CaO3 in Aea2
functional: MACE-MPA-0 (machine-learned potential)
Voigt–Reuss–Hill shear modulus: 30.29 GPa
Young's modulus (Voigt–Reuss–Hill average): 80.69 GPa
isotropic Poisson ratio (VRH): 0.332
polycrystalline P-wave velocity: 6.425 km/s
aggregate shear-wave velocity VS: 3.223 km/s
Debye temperature ΘD from the average sound velocity: 463.3 K

CrAl3, (0001) thin film, about 9 Å thick, with In for the outermost Al
functional: DFT (LDA)
remark: doubtful
workfunction: 4.13 eV

VMo3(010) surface in #71, 4.4 Å film
functional: DFT-PBEsol
workfunction: 4.53 eV

LaYNiCu(110) surface in #216, 4.9 Å film
functional: DFT-r2SCAN
surface energy σ: 0.78 J/m²

NbWMoCo5 in #38, neutral vacancy on the W sublattice, 32-atom cell, from the pure elements
functional: DFT-PBEsol
defect formation enthalpy ΔHf: 3.15 eV

GaAl2B2As5 in #160, Pb on the Ga site, 1 in 4
functional: DFT-PBEsol
remark: doubtful: the moment doesn't fit the electron count, so bands are partly filled on this k-mesh
net spin magnetic moment per cell: 0.556 μB
largest local magnetic moment (spin contribution): 0.095 μB

VCo3 in #221, Al on the Co site, 1 in 24
functional: HSEsol
electronic DOS in a window of about ±0.4 eV centered on the Fermi energy: 0.342 states/eV per atom

Ba3Pb2Nb4O15 in P3m1
functional: r²SCANh
calculated band gap: 4.02 eV

Y2CoZn in P4/mmm, (110) surface, 7.2 Å film
functional: DFT-HSE06
remark: doubtful
electronic DOS in a window of about ±0.2 eV centered on the Fermi energy: 0.634 states/eV per atom

Mg2InSbO6 in R3
functional: MS2
remark: doubtful: it includes the strain energy of another functional's geometry
ΔHf: -2.23 eV per atom

Ag3VSe4 in #215
functional: AM05+U
hole conductivity effective mass (directional harmonic mean): 0.595 mₑ

SrB2C2 in I4/mcm, (100) surface, 10.8 Å film
functional: GAM
conduction band minimum below the vacuum level: 2.94 eV

W3GeSi5 in Fmm2, Nb substituting for W (next to 3 Ge and 7 Si), 8.33% Nb
functional: DFT-r2SCAN
electronic DOS in a window of about ±0.4 eV centered on the Fermi energy: 0.168 states/eV per atom

Y2MnAsO8(100) surface in #119, 10.6 Å film
functional: HISS
magnetic moment: 0.17 μB/atom

Ba2Pt2In in #15
functional: HISS
calculated band gap: 0.00 eV

Sr2Fe2OSe2F2(100) surface in #139, 8.0 Å film
functional: DFT-PBEsol
calculated band gap: 0.00 eV

Co2HfSiGe in #63
functional: N12
ΔHf: -0.83 eV per atom

Zn13AgTi14O42 in #146
functional: DFT-r2SCAN
largest local magnetic moment (spin contribution): 0.423 μB

BeTl2GeTe4(001) surface in #121, 9.8 Å film
functional: HSEsol
remark: doubtful: it includes the strain energy of another functional's geometry
surface energy σ: 0.59 J/m²

Cs4NiO4 in #12
functional: DFT-HSE06
mean atomic volume: 24.1 Å^3/atom

Si7C4Ge3 in R3
functional: DFT-HSE06
calculated width of the largest electronic gap close to EF: 1.225 eV
calculated electronic gap between occupied and empty levels: 1.225 eV

HRhS2 in #31, two-dimensional structure, 2 layers
functional: rVV10
remark: doubtful
me*: 0.23 mₑ

BaPtZn(11-20) surface in #187, 13.2 Å film
functional: HISS
remark: doubtful: it includes the strain energy of another functional's geometry
surface energy σ: 0.67 J/m²

PtNiCuAl3 in #156, Cd on the Cu site, 1 in 6
functional: r²SCAN+SOC
ΔE_sub: 1.77 eV

InGa2Al4N7 in R3m, neutral N vacancy (site 4 of 7), 42-atom cell, from the pure elements
functional: SevenNet-0 (machine-learned potential)
defect formation enthalpy ΔHf: 4.26 eV

TiCoAs in Pnma, (010) surface, 7.3 Å film
functional: vdW-DF-cx
remark: doubtful: it includes the strain energy of another functional's geometry
surface energy σ: 2.50 J/m²

ZrCuGa in #216, Hf on the Zr site, 1 in 8
functional: r²SCAN-L
electronic DOS in a window of about ±0.4 eV centered on the Fermi energy: 0.228 states/eV per atom

PtSn2Nb2S10 in #8
functional: r²SCAN+D3(BJ)
mean interlayer distance: 5.715 angstrom

TaWN2(11-20) surface in #156, 4.5 Å film
functional: HSE03
workfunction: 3.61 eV

Hf2TiC3 in P-3m1, B substituting for C (site 3 of 4), 1 in 24
functional: DFT-HSE06
ΔE_sub: 1.58 eV

SrAgZn2In in #5, Li on the Ag site, 1 in 5
functional: PET-MAD-S 1.6 (machine-learned potential)
ΔE_sub: 0.14 eV

TaNiP(010) surface in #62, 5.3 Å film
functional: PET-MAD-S 1.6 (machine-learned potential)
surface energy σ: 2.28 J/m²